Simulation summary

Formula & Case & Method & d$_{min}$(Si_ads-Cu_surf) [Å] \\
\hline
SiCl$_3$ on clean Cu(111) & molecularly adsorbed at 1.14 per nm² & rev-vdW-DF2 & 2.26 \\